Simulation summary

wurtzite GaN with Li on 8.33% of the cation sites and Nb on 8.33% of the cation sites, stress-free, one quasi-random Ga40Li4Nb4N48 cell, uniform polarization reversal through the layered hexagonal structure / DFT-PBEsol (remark: not checked against measurements) / switching barrier Eb 253.5 meV per formula unit / energy of the switched state relative to the initial state, with the dopant sites unchanged -5.6 meV per formula unit / Ps along c (ΔP/2) 122.8 μC/cm2
aqueous reaction of H3PO4 with Si(NH2)2(OH)–NHSiH3 (a molecular model of silicon nitride) to cleave the Si–N linkage, 3 further explicit waters, etchant at 1 mol/L, associative path / ωB97M-V/SMD//B3LYP-D4 (remark: this method missed its lab check; probably overstates the barrier, as another protonated group would leave first; ωB97M-V's Si-N barriers are far below those from measured etch rates) / electronic part (gas phase) of the Gibbs activation barrier at 25 °C 83.0 kJ/mol / ΔΔG‡_solv (continuum model, 25 °C) -19.0 kJ/mol / vibrational zero-point term in the activation Gibbs energy at T = 25 °C -12.7 kJ/mol / thermal enthalpy correction to ΔG‡ (excluding ZPE) at 25 °C -3.3 kJ/mol / −TΔS contribution to ΔG‡ at 25 °C 7.8 kJ/mol
gas-phase reaction AlMe2(Me-amd) → AlMe2 + Me-amd, Me-amd: N,N'-dimethylacetamidinato / ωB97M-V//PBE0-D3(BJ) (remark: not checked against measurements) / DH_298 (bond dissociation enthalpy) 505.5 kJ/mol / reaction Gibbs free energy at 298 K and 1 bar 450 kJ/mol / reaction Gibbs free energy at 500 K and 1 bar 410 kJ/mol / reaction Gibbs free energy at 700 K and 1 bar 371 kJ/mol
Y on Se's site in free-standing monolayer 1T-PtSe2 / DFT-HSE06 / maximum stable charge state 1 e / lower end of the range of stable charges -1 e
Sn5Ba3 (space group Cmcm), r2SCAN structure, axes b < a < c / LAK + Boltzmann transport with a constant mean free path (remark: the same calculation in r2SCAN missed its lab check) / ordinary Hall coefficient for B ∥ a and ωcτ ≪ 1 at 295 K (RH < 0 for electrons) 3.54 ×10⁻¹⁰ m³/C / low-field ordinary Hall constant at 295 K for a field applied along the b direction (positive if hole-like) 8.99 ×10⁻¹⁰ m³/C / low-field ordinary Hall coefficient RH at 295 K for B ∥ c -1.52 ×10⁻¹⁰ m³/C / ordinary RH at 295 K (low-field limit, directional average, negative if electron-like) 3.67 ×10⁻¹⁰ m³/C
the reaction CCCCC* → CCC* + C2* on Al-terminated Al3Ti(110) / rev-vdW-DF2 (remark: this method missed its lab check) / ETS − EIS, with the adsorbed reactant as initial state 1.09 eV
interstitial B at the coincidence interface of B20 CoSi(001) with O-terminated α-quartz SiO2(0001), one solute atom per 1.54 nm², matched at 8:7 surface cells, rotated by 0°, SiO2 strained by 2.9% and 1.8% / RPBE (remark: the same calculation in r2SCAN missed its lab check; an idealized interface, with no sites tried inside the SiO2; the partner has distorted; the host has moments that may be an artifact; the interface was relaxed in a higher electronic state; the conductor would break within itself first; the fracture surfaces are metastable; the bare oxygen-rich face may have a lower form) / ΔW_sep per solute atom (Rice-Wang), solute on the CoSi fracture surface, negative for embrittlement 0.36 eV
alpha-Al2O3 (space group R-3c), pair made of a N atom occupying an O lattice site and a N atom occupying an O lattice site (NO–NO), charge +2, spin 1, about C1 symmetry, nucleus: Al with 5 O at 1.83 to 1.98 Å and 1 N at 2.12 Å, 2.9 Å from the atom with the most spin / DFT-HSE06 / aluminum-27 nuclear quadrupole coupling eQV_zz/h 5.09 MHz / EFG asymmetry parameter η 0.49 / net unpaired spin inside the atomic Voronoi polyhedron 0.034 electrons / s contribution to the site's PAW-sphere spin magnetisation 0.004 electrons / PAW-sphere p spin population of the atom 0.010 electrons / d-orbital spin population in the atom's PAW sphere 0.007 electrons
Ir(111)-(2×2)-O (θ = 1/4, fcc sites), O atom (in C4H10AlO; bonded to C and Al, and to Ir of the surface) of reacted AlMe2(OiPr) (split into C4H10AlO (on Ir and O) and CH3 (on O)), coverage 0.98 per nm² / RPBE ΔSCF on r²SCAN+rVV10 geometries (remark: not checked against measurements; other products may be lower) / core-level O 1s binding-energy shift (relative to O bonded to C and Al in gaseous AlMe2(OiPr), after adding the adsorbate-free surface's work function) -0.36 eV
atomic F adsorbed on Mo/Si-terminated tetragonal MoSi2(110) / r²SCAN+rVV10//rev-vdW-DF2 (remark: the same calculation in rev-vdW-DF2 missed its lab check on binding energies) / harmonic free energy of adsorption at 10 Pa and 200 °C -3.77 eV / harmonic free energy of adsorption at 10 Pa and 300 °C -3.57 eV / harmonic free energy of adsorption at 10 Pa and 400 °C -3.36 eV
a shorted capacitor of polar (Pca21) Hf0.5Zr0.5O2 (001) between CoSi2(110) electrodes, 8 cation planes thick, ordered alloy, fluorite-type CoSi2 strained to fit the film, abrupt single-domain model, polarization counted from cubic fluorite / RPBE on r²SCAN+rVV10 geometries (remark: not checked against measurements) / out-of-plane electric field in the film (negative when opposite to the polarization) 0.6 MV/cm
an isolated pair of neutral Sr and Xe atoms, lowest electronic state found, head-on collision, by centre-of-mass energy / scalar-relativistic MP2 (remark: not checked against measurements) / internuclear separation at closest approach for E = 1000 eV 0.706 Å / internuclear separation at closest approach for E = 3000 eV 0.4969 Å